Calculated properties

| Crystal | Space group | System | Theory | Remark | Result |
|---|---|---|---|---|---|
| orthorhombic Ga3Al2AsSb4 | Imm2, #44 | -1.5% uniaxial strain along [010] | PET-OMat-S (machine-learned potential) | - | E_strained − E_unstrained 1.586 meV atom⁻¹; uniaxial stress (tension positive) -1.190 GPa |
| herzenbergite (SnS) | - | -2% biaxial strain in the (100) plane | PET-OMAD-S (machine-learned potential) | doubtful: it relaxed to a cell whose proportions differ from the given one's by over 8% | E_strained − E_unstrained 5.257 meV atom⁻¹; avg. in-plane stress (+ = tension) -1.891 GPa |
| In3AlN4 | P-43m | -1% biaxial strain in the (001) plane | PBEsol | - | E_strained − E_unstrained 1.621 meV atom⁻¹; avg. in-plane stress (+ = tension) -1.720 GPa |
| monoclinic barium technetium hydride (Ba2TcH7) | Cm, #8 | +4.5% shear strain between [001] and [010] | PBEsol | - | E_strained − E_unstrained 0.668 meV atom⁻¹; shear stress τ 0.348 GPa |
| Cd2SSe | R3m | +1.5% biaxial strain in the (0001) plane | MS1 | - | E_strained − E_unstrained 2.917 meV atom⁻¹; avg. in-plane stress (+ = tension) 1.314 GPa |
| tetragonal calcium iron silicide (CaFe2Si2) | I4/mmm, #139 | -2% uniaxial strain along [100] | HSE12 | doubtful | E_strained − E_unstrained 2.785 meV atom⁻¹; uniaxial stress (tension positive) -2.517 GPa |
| orthorhombic gallium aluminum nitride (GaAl4N5) | Immm, #71 | -1.5% uniaxial strain along [010] | PBEsol | - | E_strained − E_unstrained 2.137 meV atom⁻¹; uniaxial stress (tension positive) -5.376 GPa |
| rhombohedral vanadium iron fluoride (VFeF6) | R-3, #148 | +1% biaxial strain in the (0001) plane | MACE-MPA-0 (machine-learned potential) | - | E_strained − E_unstrained 0.420 meV atom⁻¹; avg. in-plane stress (+ = tension) 0.502 GPa |
| trigonal indium aluminum nitride (InAl2N3) | P-3m1, #164 | +3% uniaxial strain along [1-100], other dimensions held | PET-OMat-S (machine-learned potential) | - | E_strained − E_unstrained 11.66 meV atom⁻¹; uniaxial stress (tension positive) 12.04 GPa |
| rhombohedral GeSi3 | R3m, #160 | +1.6% biaxial strain in the (0001) plane, other dimensions held | PBEsol | - | E_strained − E_unstrained 7.041 meV atom⁻¹; avg. in-plane stress (+ = tension) 3.319 GPa |
| monoclinic SrCaAl2Si2O8F2 | C2, #5 | -2.25% biaxial strain in the (010) plane | r²SCAN | - | E_strained − E_unstrained 10.21 meV atom⁻¹; avg. in-plane stress (+ = tension) -6.789 GPa |
| monoclinic zirconium sulfide (ZrS3) | P21/m, #11 | +1% uniaxial strain along [100] | GFN1-xTB (tight binding) | doubtful: it relaxed to a cell whose proportions differ from the given one's by over 8% | E_strained − E_unstrained 0.554 meV atom⁻¹; uniaxial stress (tension positive) 0.911 GPa |
| monoclinic indium gallium aluminum phosphide (In2GaAlP4) | Pm, #6 | -1% uniaxial strain along [010] | GFN1-xTB (tight binding) | - | E_strained − E_unstrained 0.633 meV atom⁻¹; uniaxial stress (tension positive) -0.869 GPa |
| hexagonal TiB2 | - | +1.2% biaxial strain in the (10-10) plane | PET-MAD-S 1.6 (machine-learned potential) | - | E_strained − E_unstrained 3.764 meV atom⁻¹; avg. in-plane stress (+ = tension) 5.855 GPa |
| rock salt CaO | - | +2% biaxial strain in the (110) plane | PBEsol | - | E_strained − E_unstrained 7.678 meV atom⁻¹; avg. in-plane stress (+ = tension) 4.663 GPa |
| Ca3AlO | Pm-3m | +1% uniaxial strain along [110] | AM05 | doubtful: the k-mesh, or the interpolation on it, may be too coarse | E_strained − E_unstrained 0.577 meV atom⁻¹; uniaxial stress (tension positive) 0.862 GPa |
| AgIn2PSe2 | I-4m2 | +1% biaxial strain in the (001) plane | optPBE-vdW | - | E_strained − E_unstrained 0.843 meV atom⁻¹; avg. in-plane stress (+ = tension) 0.476 GPa |
| HfTiN2O | I4mm | -1.6% biaxial strain in the (110) plane | PBEsol | - | E_strained − E_unstrained 9.773 meV atom⁻¹; avg. in-plane stress (+ = tension) -6.260 GPa |
| chalcostibite CuSbS2 | Pnma, #62 | -1% uniaxial strain along [001] | PET-OMat-S (machine-learned potential) | - | E_strained − E_unstrained 0.360 meV atom⁻¹; uniaxial stress (tension positive) -0.538 GPa |
| TeO2 | C2 | +3% biaxial strain in the (100) plane, other dimensions held | r²SCAN | - | E_strained − E_unstrained 6.945 meV atom⁻¹; avg. in-plane stress (+ = tension) 2.145 GPa |
| hexagonal scandium nitride (Sc2N) | P63mc, #186 | +1.2% biaxial strain in the (11-20) plane | PET-MAD-S 1.6 (machine-learned potential) | - | E_strained − E_unstrained 3.001 meV atom⁻¹; avg. in-plane stress (+ = tension) 2.554 GPa |
| rhombohedral SiP | R3m, #160 | +2% uniaxial strain along [1-100] | rev-vdW-DF2 | - | E_strained − E_unstrained 3.986 meV atom⁻¹; uniaxial stress (tension positive) 3.116 GPa |
| cubic PdAl2 intermetallic | Fm-3m, #225 | +3.6% biaxial strain in the (001) plane | PET-MAD-S 1.6 (machine-learned potential) | - | E_strained − E_unstrained 17.89 meV atom⁻¹; avg. in-plane stress (+ = tension) 4.836 GPa |
| orthorhombic hafnium zirconium oxide (HfZrO4) | Pmn21, #31 | +3% uniaxial strain along [100], other dimensions held | r²SCAN | - | E_strained − E_unstrained 8.958 meV atom⁻¹; uniaxial stress (tension positive) 9.145 GPa |